Computed values

Within DFT (PBEsol), Ta3NbN4O4 [P1] is found to have an alloy formation enthalpy from the P21/c parent compounds TaNO and NbNO of 0.188 meV/atom.